Calculated properties

compound & system & functional & remark & ΔE for removal of neutral SiCl to infinity (all atoms frozen) [eV] \\
\hline
(2×1)-reconstructed Si(100) surface with one H per dimer atom, of which 0.8 per nm² are then replaced with Cl & recoil ejection of SiCl from the surface, recoil group: whole SiCl, direction: outward normal, Si-Si bonds to surface: 3, depth of group's Si below highest atom: 1.94 Å, cell: 1.18 nm², temperature: 0 K & RPBE on r²SCAN geometries & the same calculation in r2SCAN missed its lab check on differences between elements' cohesive energies & 5.67 \\